Computed values

monoclinic hafnium oxide, Mg<sub>Hf</sub>-C<sub>O</sub> associate, charge 0, spin 1, on the O site with 3 Hf at a mean 2.08 Å, about C1 symmetry, nucleus: Hf with 6 O at 2.09 to 2.18 Å and 1 C at 2.34 Å, 2.34 Å from the atom with the most spin; PBEsol on HSE06 geometries (remark: the ground state is unsure; the isotropic part lacks core polarization); isotropic hyperfine coupling constant of ¹⁷⁷Hf: 49.6 MHz; dipolar ¹⁷⁷Hf hyperfine coupling constant T (A∥ = a<sub>iso</sub> + 2T): 5.01 MHz